DFT results

[r2SCAN] Y2Hf2N3 (R-3m): heat of formation = -1.68 eV atom⁻¹
[Boltzmann equation in r2SCAN] CdAlBiTe (R3m, no. 160): coherence fraction κ_C/(κ_P + κ_C) at room temperature from r2SCAN BTE calculations = 1.00 %, ratio of κ_L in the most conductive direction to that in the least conductive at room temperature (Boltzmann transport, r²SCAN) = 1.15, κ_lat along the lowest-conductivity axis (T = 300 K, BTE, r²SCAN) = 6.15 W/(m·K), mean relative phonon linewidth at room temperature (BTE, r2SCAN) = 1.10 %, direction-averaged lattice contribution to the thermal conductivity at room temperature from Boltzmann transport theory at the r2SCAN level = 6.78 W/(m·K)
[r2SCAN] La₃Bi₂Se (P-3m1, no. 164), (10-12)-oriented surface: specific surface energy = 0.50 J/m2
[r2SCAN] MnP-type MoAs (Pnma): net spin moment = 0.00 μB/atom
[Boltzmann equation in r2SCAN] chalcopyrite copper aluminum disulfide: coherence fraction κ_C/(κ_P + κ_C) at room temperature from r2SCAN BTE calculations = 1.81 %, ratio of κ_L in the most conductive direction to that in the least conductive at room temperature (Boltzmann transport, r²SCAN) = 1.03, κ_lat along the lowest-conductivity axis (T = 300 K, BTE, r²SCAN) = 6.90 W/(m·K), mean relative phonon linewidth at room temperature (BTE, r2SCAN) = 2.39 %, average κ_L (r2SCAN, 300 K) = 7.05 W/(m·K)
[r2SCAN] TiCoNi2 (Amm2): maximum local moment m_max = 1.23 μB, net magnetization = 0.23 T, absolute value of the spin polarization at E_F = 74 %, E(lowest non-FM order) − E(FM) = 24 meV per magnetic atom
[r2SCAN] Cd₄ZnTe₅ (I-4, no. 82), (312)-oriented surface: specific surface energy = 0.28 J/m2
[r2SCAN] Sc₃O₃(BO₃) (Cm, no. 8): heat of formation = -3.48 eV atom⁻¹